[HSE06 on r²SCAN geometries] melt-quenched amorphous InGaZnO4 (quench rate 3 K/ps), O atom (bonded to 3 Ga; 2.66 Å from the defect) at interstitial H (charge +1; as a hydroxyl; nearest metals Ga at 2.3 Å, Ga at 2.6 Å, In at 2.8 Å, In at 3.1 Å and In at 3.1 Å) (remark: such values missed their lab check; a learned potential made the glass): ¹⁷O quadrupole coupling C_Q (eQV_zz/h) = 5.70 MHz